At the DFT-LDA level, a (100)-oriented tetragonal CoRh surface (I41/amd, tetragonal) (3.6 Å slab) shows a work function of 4.81 eV. At the DFT (PBEsol) level, the neutral In vacancy (V_In) (next to 1 In and 3 Te) in a sheet of In2TeSe (supercell size: 36 atoms) (remark: doubtful) shows a work function of 5.58 eV. According to DFT (PBEsol), a (110)-oriented MnP-type PdGe surface (Pnma, orthorhombic) (7.6 Å slab) has a work function of 4.49 eV. According to HSE12s, a (11-20)-oriented trigonal TiWSi2C4 surface (P3m1, trigonal) (7.9 Å slab) has a work function of 4.13 eV. According to HSE03, a (110)-oriented cubic W surface (Pm-3n, cubic) (15.1 Å slab) has a work function of 4.71 eV. As measured, W (phase not stated) has a work function of 5.25 eV (single crystal, (110) face, 298 K, cleaned by flashing to 2100 K, field emission electron beam). At the HSE06 hybrid DFT level, the (10-10) surface of Ti2NbRu6Al3 (P-3m1) (3.7 Å film) shows a work function of 4.25 eV. At the HSE06 hybrid DFT level, a (110)-oriented tetragonal Ni3PtFe3Mn surface (P4mm, tetragonal) (9.2 Å slab) shows a work function of 4.44 eV. At the DFT (PBEsol) level, a (10-10)-oriented rhombohedral Zn3Au4Y surface (R-3m, rhombohedral) (5.1 Å slab) shows a work function of 4.24 eV. According to DFT (PBEsol), a (10-10)-oriented rhombohedral Rh2BaSb surface (R-3m, rhombohedral) (3.9 Å slab) has a work function of 2.96 eV. According to HSE06 hybrid DFT, a (100)-oriented monoclinic MoTa3 surface (P21/m, monoclinic) (10.6 Å slab) has a work function of 3.85 eV. At the vdW-DF3-opt1 level, the (111) surface of Se (Pm-3m) (6.4 Å film) (remark: doubtful) shows a work function of 5.21 eV. Experiment gives Se (phase not stated) a work function of 5.9 eV (clean surface in vacuum). At the DFT (PBEsol) level, a (001)-oriented orthorhombic Pt2Co surface (Cmcm, orthorhombic) (7.6 Å slab) shows a work function of 5.41 eV. At the r2SCAN meta-GGA level, a (110)-oriented tetragonal Al4RuSc5 surface (P4/mmm, tetragonal) (9.3 Å slab) shows a work function of 3.73 eV. At the r2SCAN meta-GGA level, a (100) film of SnCo2Zr2 (thickness: approx. 11 Å, indexing: ordered cell) shows a work function of 3.41 eV. At the HISS level, a (10-11)-oriented rhombohedral Sn4Ir3 surface (R-3m, rhombohedral) (3.6 Å slab) shows a work function of 4.29 eV. According to DFT (PBEsol), a (11-20)-oriented hexagonal Hf3O surface (P6322, hexagonal) (13.8 Å slab) has a work function of 3.47 eV. At the PBEsol+SOC level, a (0001) film of Ni3Rh2 (film thickness ~10 Å, {111}-oriented with respect to the parent cubic axes, Pt in place of the outermost Ni) shows a work function of 5.66 eV. According to HSE06 hybrid DFT, a (100)-oriented monoclinic Cu3Pd8 surface (C2/m, monoclinic) (8.3 Å slab) has a work function of 4.93 eV. According to HISS, a (100)-oriented tetragonal CoLaSb2 surface (P4/nmm, tetragonal) (8.7 Å slab) (remark: doubtful) has a work function of 3.55 eV. At the HSE06 hybrid DFT level, a (110)-oriented cubic AlCo2Mn surface (Fm-3m, cubic) (4.0 Å slab) (remark: doubtful) shows a work function of 4.52 eV. According to DFT (PBEsol), a (10-10)-oriented rhombohedral CuAu2Sr surface (R-3m, rhombohedral) (5.1 Å slab) has a work function of 3.35 eV. At the r2SCAN meta-GGA level, a (11-20)-oriented rhombohedral Ga2PtBa surface (R-3m, rhombohedral) (4.3 Å slab) shows a work function of 2.70 eV. According to HSE06 hybrid DFT, a (010)-oriented orthorhombic Al2ZnPt3Zr3 surface (Amm2, orthorhombic) (18.3 Å slab) has a work function of 3.95 eV. At the GAM level, a (100)-oriented tetragonal Cu3Pt surface (I4/mmm, tetragonal) (5.6 Å slab) shows a work function of 4.59 eV. According to r2SCAN meta-GGA, the (100) surface of Ta2NbGa2 (P4/mbm) (10.3 Å film) has a work function of 4.40 eV. At the r2SCAN+SOC level, a (100)-oriented tetragonal AuNb8 surface (I4/mmm, tetragonal) (9.7 Å slab) shows a work function of 3.79 eV. At the r2SCAN meta-GGA level, a (010)-oriented orthorhombic Ni5Ru surface (Pmmn, orthorhombic) (7.5 Å slab) shows a work function of 4.46 eV. At the DFT-LDA level, a (100)-oriented tetragonal AlIn8 surface (I4/mmm, tetragonal) (20.3 Å slab) shows a work function of 3.95 eV. According to r2SCAN+rVV10, Co substituting for Pd in a sheet of PdF4 (1 in 4) has a work function of 9.44 eV. At the HSE06 hybrid DFT level, a (100)-oriented monoclinic Nb5Ta6 surface (C2/m, monoclinic) (11.7 Å slab) shows a work function of 3.44 eV. According to MS-PBEl, a (110)-oriented tetragonal PdCoV2 surface (P4/mmm, tetragonal) (7.4 Å slab) has a work function of 4.20 eV. At the DFT-LDA level, a (001)-oriented cubic RhNaF6 surface (Fm-3m, cubic) (4.2 Å slab) shows a work function of 7.63 eV.